DFT results

When an O atom (bonded to 1 In, 1 Ga and 2 Zn; 2.50 Å from the defect) at an O vacancy (charge +2; the missing O was bonded to 2 Ga and 1 Zn; nearest metals Ga at 1.8 Å, Ga at 2.0 Å, Zn at 2.3 Å, Zn at 3.0 Å and Zn at 3.7 Å) in low-density a-InGaZnO4 (ρ = 5.24 g/cm³) is calculated with HSE06 on r2SCAN geometries (remark: such values missed their lab check; a learned potential made the glass; includes a lasting rearrangement of the glass), the ¹⁷O NMR quadrupolar coupling parameter C_Q is 2.72 MHz.